Task: estimate the r2SCAN and r2SCAN+rVV10 result for 3R-MoTe2 in R3m (remark: signs depend on the cell's orientation).
Answer: optical-phonon contribution to the Pockels tensor element r33 0.12 pm/V, optical-phonon contribution to the Pockels tensor element r51 0.02 pm/V, optical-phonon contribution to the Pockels tensor element r22 0.08 pm/V and optical-phonon contribution to the Pockels tensor element r13 0.01 pm/V

Q: What does r2SCAN meta-GGA give for Tl3VO4 (thallium(I) orthovanadate) in Imm2, no. 44 (remark: signs depend on the cell's orientation)?
A: The optical-phonon contribution to the Pockels tensor element r23 is 2.17 pm/V, the optical-phonon contribution to the Pockels tensor element r42 is -0.78 pm/V, the optical-phonon contribution to the Pockels tensor element r33 is -1.13 pm/V, the optical-phonon contribution to the Pockels tensor element r13 is 0.67 pm/V and the optical-phonon contribution to the Pockels tensor element r51 is -0.96 pm/V.

Task: estimate the r2SCAN meta-GGA result for Al4CdAs4S in R3m, no. 160 (remark: signs depend on the cell's orientation).
Answer: optical-phonon contribution to the Pockels tensor element r33 -0.57 pm/V, optical-phonon contribution to the Pockels tensor element r22 0.34 pm/V, optical-phonon contribution to the Pockels tensor element r51 0.06 pm/V and optical-phonon contribution to the Pockels tensor element r13 0.20 pm/V

Q: What does r2SCAN and r2SCAN+rVV10 give for C12H6N4O2Zn in Pc, no. 7 (remark: signs depend on the cell's orientation)?
A: The optical-phonon contribution to the Pockels tensor element r21 is 0.50 pm/V, the optical-phonon contribution to the Pockels tensor element r42 is -0.31 pm/V, the optical-phonon contribution to the Pockels tensor element r11 is -0.44 pm/V, the optical-phonon contribution to the Pockels tensor element r62 is 0.02 pm/V, the optical-phonon contribution to the Pockels tensor element r23 is 0.10 pm/V and the optical-phonon contribution to the Pockels tensor element r31 is 0.20 pm/V.

Q: What does r2SCAN meta-GGA give for SnK2O2 in P2_12_12_1, no. 19 (remark: signs depend on the cell's orientation)?
A: The optical-phonon contribution to the Pockels tensor element r63 is 0.04 pm/V, the optical-phonon contribution to the Pockels tensor element r52 is -0.42 pm/V and the optical-phonon contribution to the Pockels tensor element r41 is -0.67 pm/V.

Q: What does r2SCAN and r2SCAN+rVV10 give for ZnSr2SbP in Cmc2_1, no. 36 (remark: signs depend on the cell's orientation)?
A: The optical-phonon contribution to the Pockels tensor element r51 is -0.33 pm/V, the optical-phonon contribution to the Pockels tensor element r42 is 0.31 pm/V, the optical-phonon contribution to the Pockels tensor element r13 is 0.03 pm/V, the optical-phonon contribution to the Pockels tensor element r33 is -0.28 pm/V and the optical-phonon contribution to the Pockels tensor element r23 is -0.40 pm/V.

Q: What does r2SCAN meta-GGA give for Pb3Na6P4S16 in R3m, no. 160 (remark: signs depend on the cell's orientation)?
A: The optical-phonon contribution to the Pockels tensor element r33 is 6.98 pm/V, the optical-phonon contribution to the Pockels tensor element r22 is 3.46 pm/V, the optical-phonon contribution to the Pockels tensor element r13 is 3.19 pm/V and the optical-phonon contribution to the Pockels tensor element r51 is 1.95 pm/V.

Q: What does r2SCAN meta-GGA give for CdAg2GeS4 in I-42m, no. 121 (remark: signs depend on the cell's orientation)?
A: The optical-phonon contribution to the Pockels tensor element r41 is 1.95 pm/V and the optical-phonon contribution to the Pockels tensor element r63 is 1.22 pm/V.

Q: What does r2SCAN meta-GGA give for Zn2HgMgS4 in I-42m, no. 121 (remark: signs depend on the cell's orientation)?
A: The optical-phonon contribution to the Pockels tensor element r63 is -1.92 pm/V and the optical-phonon contribution to the Pockels tensor element r41 is -1.69 pm/V.

Q: What does r2SCAN and r2SCAN+rVV10 give for AlGaMgSe4 in I-4, no. 82 (remark: signs depend on the cell's orientation)?
A: The optical-phonon contribution to the Pockels tensor element r63 is 0.05 pm/V, the optical-phonon contribution to the Pockels tensor element r41 is 0.01 pm/V, the optical-phonon contribution to the Pockels tensor element r13 is -0.03 pm/V and the optical-phonon contribution to the Pockels tensor element r51 is -0.16 pm/V.

Q: What does r2SCAN meta-GGA give for Mg3Ca4H14 in P-62m, no. 189 (remark: signs depend on the cell's orientation)?
A: The optical-phonon contribution to the Pockels tensor element r11 is 0.42 pm/V.

Task: estimate the r2SCAN meta-GGA result for GeAs4S8 in F-43m (remark: signs depend on the cell's orientation).
Answer: optical-phonon contribution to the Pockels tensor element r41 2.55 pm/V

Task: estimate the r2SCAN and r2SCAN+rVV10 result for Ba5As2O2 in Ima2, no. 46 (remark: signs depend on the cell's orientation).
Answer: optical-phonon contribution to the Pockels tensor element r23 3.39 pm/V, optical-phonon contribution to the Pockels tensor element r51 3.10 pm/V, optical-phonon contribution to the Pockels tensor element r33 1.48 pm/V, optical-phonon contribution to the Pockels tensor element r42 0.64 pm/V and optical-phonon contribution to the Pockels tensor element r13 1.54 pm/V

Task: estimate the r2SCAN meta-GGA result for low-temperature lithium arsenate (remark: signs depend on the cell's orientation).
Answer: optical-phonon contribution to the Pockels tensor element r33 -0.83 pm/V, optical-phonon contribution to the Pockels tensor element r13 0.38 pm/V, optical-phonon contribution to the Pockels tensor element r23 0.45 pm/V, optical-phonon contribution to the Pockels tensor element r51 0.29 pm/V and optical-phonon contribution to the Pockels tensor element r42 0.31 pm/V

Q: What does r2SCAN meta-GGA give for In2Li2SiS6 in Cc, no. 9 (remark: signs depend on the cell's orientation)?
A: The optical-phonon contribution to the Pockels tensor element r11 is -0.59 pm/V, the optical-phonon contribution to the Pockels tensor element r53 is 0.31 pm/V, the optical-phonon contribution to the Pockels tensor element r31 is 0.37 pm/V, the optical-phonon contribution to the Pockels tensor element r33 is -0.16 pm/V, the optical-phonon contribution to the Pockels tensor element r51 is -0.34 pm/V and the optical-phonon contribution to the Pockels tensor element r42 is -0.09 pm/V.

Q: What does r2SCAN and r2SCAN+rVV10 give for Ca4GeSe5 in I4, no. 79 (remark: signs depend on the cell's orientation)?
A: The optical-phonon contribution to the Pockels tensor element r33 is -8.02 pm/V, the optical-phonon contribution to the Pockels tensor element r51 is -4.03 pm/V, the optical-phonon contribution to the Pockels tensor element r13 is -0.62 pm/V and the optical-phonon contribution to the Pockels tensor element r41 is 0.59 pm/V.

Q: What does r2SCAN meta-GGA give for YLu7O12 in I2_12_12_1, no. 24 (remark: signs depend on the cell's orientation)?
A: The optical-phonon contribution to the Pockels tensor element r52 is -0.09 pm/V, the optical-phonon contribution to the Pockels tensor element r41 is -0.04 pm/V and the optical-phonon contribution to the Pockels tensor element r63 is -0.02 pm/V.

Q: What does r2SCAN meta-GGA give for GaVO4 (gallium vanadate) in I-4, no. 82 (remark: signs depend on the cell's orientation)?
A: The optical-phonon contribution to the Pockels tensor element r13 is -0.33 pm/V, the optical-phonon contribution to the Pockels tensor element r41 is -0.21 pm/V, the optical-phonon contribution to the Pockels tensor element r63 is 0.11 pm/V and the optical-phonon contribution to the Pockels tensor element r51 is 0.53 pm/V.

Task: estimate the r2SCAN and r2SCAN+rVV10 result for BiCu2AlSe4 in I-42m (remark: signs depend on the cell's orientation).
Answer: optical-phonon contribution to the Pockels tensor element r41 0.97 pm/V and optical-phonon contribution to the Pockels tensor element r63 -0.37 pm/V

Q: What does r2SCAN meta-GGA give for 3C-silicon carbide in F-43m, no. 216 (remark: signs depend on the cell's orientation)?
A: The optical-phonon contribution to the Pockels tensor element r41 is 0.41 pm/V.

Task: estimate the r2SCAN meta-GGA result for BaS3O9 in P2_1, no. 4 (remark: signs depend on the cell's orientation).
Answer: optical-phonon contribution to the Pockels tensor element r22 1.60 pm/V, optical-phonon contribution to the Pockels tensor element r32 -2.15 pm/V, optical-phonon contribution to the Pockels tensor element r43 -1.29 pm/V, optical-phonon contribution to the Pockels tensor element r61 1.24 pm/V, optical-phonon contribution to the Pockels tensor element r12 0.53 pm/V and optical-phonon contribution to the Pockels tensor element r41 -0.77 pm/V

Q: What does r2SCAN meta-GGA give for VCu3Se2S2 in Cmm2, no. 35 (remark: signs depend on the cell's orientation)?
A: The optical-phonon contribution to the Pockels tensor element r33 is -0.05 pm/V, the optical-phonon contribution to the Pockels tensor element r23 is -0.09 pm/V, the optical-phonon contribution to the Pockels tensor element r51 is 0.14 pm/V, the optical-phonon contribution to the Pockels tensor element r42 is -0.23 pm/V and the optical-phonon contribution to the Pockels tensor element r13 is 0.40 pm/V.

Q: What does r2SCAN meta-GGA give for Hf3O3N2 in Cm, no. 8 (remark: signs depend on the cell's orientation)?
A: The optical-phonon contribution to the Pockels tensor element r23 is 1.52 pm/V, the optical-phonon contribution to the Pockels tensor element r53 is -0.97 pm/V, the optical-phonon contribution to the Pockels tensor element r11 is 0.82 pm/V, the optical-phonon contribution to the Pockels tensor element r31 is -0.40 pm/V, the optical-phonon contribution to the Pockels tensor element r42 is 0.63 pm/V and the optical-phonon contribution to the Pockels tensor element r62 is 0.59 pm/V.

Q: What does r2SCAN meta-GGA give for CuNd3SiS7 in P6_3, no. 173 (remark: signs depend on the cell's orientation)?
A: The optical-phonon contribution to the Pockels tensor element r33 is -0.98 pm/V, the optical-phonon contribution to the Pockels tensor element r13 is 0.28 pm/V, the optical-phonon contribution to the Pockels tensor element r51 is -0.01 pm/V and the optical-phonon contribution to the Pockels tensor element r41 is 0.03 pm/V.

Q: What does r2SCAN meta-GGA give for KSmP2S6 in P21 (remark: signs depend on the cell's orientation)?
A: The optical-phonon contribution to the Pockels tensor element r12 is 0.87 pm/V, the optical-phonon contribution to the Pockels tensor element r22 is -0.04 pm/V, the optical-phonon contribution to the Pockels tensor element r61 is 0.48 pm/V, the optical-phonon contribution to the Pockels tensor element r41 is -0.30 pm/V, the optical-phonon contribution to the Pockels tensor element r32 is -0.32 pm/V and the optical-phonon contribution to the Pockels tensor element r43 is -0.11 pm/V.

Q: What does r2SCAN meta-GGA give for SnAl4O7 in Pmn2_1, no. 31 (remark: signs depend on the cell's orientation)?
A: The optical-phonon contribution to the Pockels tensor element r33 is -2.35 pm/V, the optical-phonon contribution to the Pockels tensor element r42 is -1.53 pm/V, the optical-phonon contribution to the Pockels tensor element r13 is -1.29 pm/V, the optical-phonon contribution to the Pockels tensor element r51 is -1.28 pm/V and the optical-phonon contribution to the Pockels tensor element r23 is -1.16 pm/V.

Q: What does r2SCAN and r2SCAN+rVV10 give for Ge2P2S6 in Pc (remark: signs depend on the cell's orientation)?
A: The optical-phonon contribution to the Pockels tensor element r21 is -9.71 pm/V, the optical-phonon contribution to the Pockels tensor element r11 is -5.89 pm/V, the optical-phonon contribution to the Pockels tensor element r62 is -2.66 pm/V, the optical-phonon contribution to the Pockels tensor element r33 is -2.21 pm/V, the optical-phonon contribution to the Pockels tensor element r23 is 2.63 pm/V and the optical-phonon contribution to the Pockels tensor element r51 is -1.30 pm/V.

Task: estimate the r2SCAN meta-GGA result for ordered ZnTe0.125Se0.875 in F-43m, no. 216 (remark: signs depend on the cell's orientation).
Answer: optical-phonon contribution to the Pockels tensor element r41 0.18 pm/V

Task: estimate the r2SCAN meta-GGA result for MgCu2SiSe2S2 in C2, no. 5 (remark: signs depend on the cell's orientation).
Answer: optical-phonon contribution to the Pockels tensor element r63 -0.41 pm/V, optical-phonon contribution to the Pockels tensor element r32 -0.37 pm/V, optical-phonon contribution to the Pockels tensor element r52 -0.33 pm/V, optical-phonon contribution to the Pockels tensor element r12 0.36 pm/V, optical-phonon contribution to the Pockels tensor element r43 -0.25 pm/V and optical-phonon contribution to the Pockels tensor element r61 0.06 pm/V

Task: estimate the r2SCAN and r2SCAN+rVV10 result for MgBeTe2 in I-42d (remark: signs depend on the cell's orientation).
Answer: optical-phonon contribution to the Pockels tensor element r63 0.52 pm/V and optical-phonon contribution to the Pockels tensor element r41 0.69 pm/V

Q: What does r2SCAN meta-GGA give for AuAsO4 in I-4, no. 82 (remark: signs depend on the cell's orientation)?
A: The optical-phonon contribution to the Pockels tensor element r51 is 1.07 pm/V, the optical-phonon contribution to the Pockels tensor element r41 is 0.06 pm/V, the optical-phonon contribution to the Pockels tensor element r13 is 0.85 pm/V and the optical-phonon contribution to the Pockels tensor element r63 is 0.37 pm/V.

Q: What does r2SCAN meta-GGA give for SnRb2O2 in P2_12_12_1, no. 19 (remark: signs depend on the cell's orientation)?
A: The optical-phonon contribution to the Pockels tensor element r63 is -0.06 pm/V, the optical-phonon contribution to the Pockels tensor element r41 is 0.94 pm/V and the optical-phonon contribution to the Pockels tensor element r52 is 0.55 pm/V.